formula & symmetry & system & method & remark & result & measured \\
\hline
AgI (silver iodide) & P6$_{3}$mc & neutral I-site vacancy (V$_\text{I}$) (site 2 of 2), supercell size: 32 atoms & HSE06+D3(BJ) & doubtful & theoretical maximum gap around the Fermi energy 0.853 eV; total spin magnetic moment of the cell 0.500 μB; maximum spin magnetic moment on a single atom 0.061 μB & undoped AgI (phase not stated): band gap = 2.8 eV (298 K) \\
InGa$_{4}$As$_{4}$Sb & Imm2 & - & GGA-PBEsol & - & E$_{form}$ -0.23 eV atom⁻¹ & - \\
BaIr$_{4}$Si$_{4}$ & I4/m & (0 0 1) facet, d$_{slab}$ = 6.1 Å & r²SCAN & - & N(E) within ~0.2 eV of E$_{F}$ 0.599 states/eV per atom & - \\
Ca2Ni & Cmcm & (001) surface, 11.9 Å film & HSE & doubtful: it includes the strain energy of another functional's geometry & surface formation energy 0.64 J m-2 & - \\
Hg$_{2}$B$_{23}$P$_{10}$As$_{10}$Sb$_{5}$ & P1 & middle pair & SOGGA & doubtful: it includes the strain energy of another functional's geometry & pair association energy (negative favors association) -0.660 eV & - \\
Nb$_{4}$AgAu$_{11}$ & Cm & widely separated impurity pair & rev-vdW-DF2 & - & N(E) within ~0.4 eV of E$_{F}$ 0.555 states/eV per atom & - \\
Sc3CuO6 & P-1 & - & HSE & - & density 4.509 g/cm3; average distance from each atom to its closest neighbor 1.947 Å; cell length a 3.264 Å; b-axis lattice constant 5.138 Å; lattice constant c 6.613 Å; average bond length from Sc to its 6 closest atoms 2.145 Å & - \\
Ni$_{2}$AgTe$_{3}$ & P$\bar{3}$m1 & neutral Ag-site vacancy (V$_\text{Ag}$), relative to the pure elements, supercell of 36 atoms & r2SCAN+rVV10 & - & ΔE$_{f}$ 0.44 eV & - \\